First-principles data

Compound  Symmetry  Case  Functional  Result
SnFe2Mn  P4/mmm, No. 123  -  PBEsol+DMFT  largest lasting moment of a d shell in the paramagnet 3.006 μB; largest instantaneous moment of a d shell 3.280 μB
InPt6Mn  P4/mmm, No. 123  -  PBEsol+DMFT  largest lasting moment of a d shell in the paramagnet 3.878 μB; largest instantaneous moment of a d shell 3.994 μB
HfCoSi  Pnma  -  PBEsol+DMFT  largest lasting moment of a d shell in the paramagnet 0.160 μB; largest instantaneous moment of a d shell 1.403 μB; mass enhancement of the quasiparticles 1.209
SnCo2Nb  Fm-3m, No. 225  -  PBEsol+DMFT  largest lasting moment of a d shell in the paramagnet 0.597 μB; largest instantaneous moment of a d shell 1.706 μB; mass enhancement of the quasiparticles 1.937
Ru3Ni5  Cmmm  -  PBEsol+DMFT  largest lasting moment of a d shell in the paramagnet 0.284 μB; largest instantaneous moment of a d shell 1.578 μB; mass enhancement of the quasiparticles 1.556
ZnTiSc2N  P4/mmm, No. 123  -4.5% uniaxial strain along [001], other dimensions held  PBEsol+DMFT  largest lasting moment of a d shell in the paramagnet 0.234 μB; largest instantaneous moment of a d shell 1.606 μB; mass enhancement of the quasiparticles 1.147
Cd2Ni3Pt3  Pmmm, No. 47  -  PBEsol+DMFT  largest lasting moment of a d shell in the paramagnet 0.528 μB; largest instantaneous moment of a d shell 1.031 μB; mass enhancement of the quasiparticles 2.547
Fe3Ta2Hf  P4/mmm, No. 123  -  PBEsol+DMFT  largest lasting moment of a d shell in the paramagnet 0.759 μB; largest instantaneous moment of a d shell 1.820 μB; mass enhancement of the quasiparticles 1.884
Ba2HfNbO6  Fm-3m  -  PBEsol+DMFT  largest lasting moment of a d shell in the paramagnet 0.392 μB; largest instantaneous moment of a d shell 1.479 μB; mass enhancement of the quasiparticles 1.430
Cr2Co3Cu  P4/mmm  -  PBEsol+DMFT  largest lasting moment of a d shell in the paramagnet 0.357 μB; largest instantaneous moment of a d shell 2.008 μB; mass enhancement of the quasiparticles 1.504
AlV2  I4/mmm, No. 139  -  PBEsol+DMFT  largest lasting moment of a d shell in the paramagnet 0.272 μB; largest instantaneous moment of a d shell 1.901 μB; mass enhancement of the quasiparticles 1.340
SnZnMn6N2  P4/mmm, No. 123  on the lattice of Mn6ZnGeN2  PBEsol+DMFT  largest lasting moment of a d shell in the paramagnet 1.335 μB; largest instantaneous moment of a d shell 2.326 μB; mass enhancement of the quasiparticles 3.076